First-principles data

| Crystal | Case | Functional | Remark | Core-level Ta 4f7/2 binding-energy shift (relative to the substrate's own line) [eV] | Initial-state part of the Ta 4f7/2 shift (relative to the substrate's own line) [eV] | Final-state (screening) part of the Ta 4f7/2 shift (relative to the substrate's own line) [eV] |
|---|---|---|---|---|---|---|
| structurally distorted (100)-oriented cubic TaN with a bare surface | surface Ta atom (bonded to 5 N, and to C of the adsorbate; 0.6 Å below the adsorbate-free surface's top heavy atom) beside intact adsorbed Pt(MeCp)Me3, coverage 0.65 per nm² | r2SCAN ΔSCF on r2SCAN+rVV10 geometries | its lab check passed, but had no case like this; the thin slab distorts; the surface is metastable, as it has a lower form; partly dissociated, with a bond stretched by over 18%; the slab is probably too thin, so it may be 0.4 eV off | -0.03 | -0.11 | 0.08 |